VMo2NiB3 [Cmcm] / r2SCAN+rVV10 / ΔEf: -0.63 eV per atom
tin tantalum sulfide (Sn2TaS2) [R3m, #160] / DFT (PBE) / ΔEf: -0.64 eV per atom
dolomite-type SrMg(CO3)2 / DFT (r2SCAN) / ΔEf: -2.33 eV per atom
Mg2PBr [Pna21] / r2SCAN+rVV10 / ΔEf: -0.97 eV per atom
molybdenum beryllium carbide (MoBe2C2) [P63/mmc, #194] / DFT (r2SCAN) / ΔEf: -0.24 eV per atom
sodium silver bromide (NaAgBr2) [P4/mmm, #123] / DFT (r2SCAN) / ΔEf: -1.12 eV per atom
SbBr3 [P31c, #159] / r2SCAN+D3 / ΔEf: -0.65 eV per atom; vs measured: SbBr3 (orthorhombic): formation enthalpy = -259.4 kJ/mol (298 K)
δ-MoN [P63mc, #186] / DFT (r2SCAN) / ΔEf: -0.49 eV per atom; vs measured: MoN (phase not stated): formation enthalpy = -17 kcal/mol
Sc(SCN)S [P21/m] / r2SCAN+rVV10 / ΔEf: -0.94 eV per atom
NaAuAl [Pnma] / DFT (r2SCAN) / ΔEf: -0.40 eV per atom
Li2Mg2HgCd5 [P4/mmm] / DFT (r2SCAN) / ΔEf: -0.18 eV per atom
Cu2Al3 [P-3m1] / DFT (r2SCAN) / ΔEf: -0.20 eV per atom